At the optB86b-vdW level, antiparallel bilayer HfSe2 sliding from AbC AcB to AbC BaC stacking (layers pressed together at 2 GPa, registry given from bottom to top, anions as capital letters) (remark: not checked against measurements; sensitive to the choice of valence shells) shows a formation energy of a shear domain wall within the FK model of 0.889 eV/nm, a formation energy of a tensile domain wall within the FK model of 1.394 eV/nm and a width of a tensile domain wall in the Frenkel–Kontorova model of 5.04 nm. At the optB86b-vdW level, a parallel bilayer of BN sliding from Ab Bc to Ab Ca stacking (at +4% biaxial strain, sites lettered from the bottom, anions in capitals) (remark: not checked against measurements; sensitive to the choice of valence shells) shows a formation energy of a shear domain wall within the FK model of 0.737 eV/nm, a formation energy of a tensile domain wall within the FK model of 1.108 eV/nm and a width of a tensile domain wall in the Frenkel–Kontorova model of 9.33 nm. At the r2SCAN+rVV10 level, 2L MoS2 (R-type, AbA BcB → AbA CaC sliding) (layers pressed together at 1 GPa, registry given from bottom to top, anions as capital letters) (remark: not checked against measurements) shows a formation energy of a shear domain wall within the FK model of 1.079 eV/nm, a formation energy of a tensile domain wall within the FK model of 1.761 eV/nm and a width of a tensile domain wall in the Frenkel–Kontorova model of 5.72 nm. At the r2SCAN+rVV10 level, antiparallel bilayer PtS2 sliding from AbC AcB to AbC BaC stacking (stacking listed bottom to top, anions in uppercase) (remark: not checked against measurements) shows a formation energy of a shear domain wall within the FK model of 0.917 eV/nm, a formation energy of a tensile domain wall within the FK model of 1.525 eV/nm and a width of a tensile domain wall in the Frenkel–Kontorova model of 5.48 nm.